| formula | space group | method | remark | ω$_{max}$(Γ) [cm⁻¹] |
|---|---|---|---|---|
| ordered GaP$_{0.5}$Sb$_{0.5}$ | I$\bar{4}$2d | DFT-r2SCAN | without LO-TO splitting | 355 |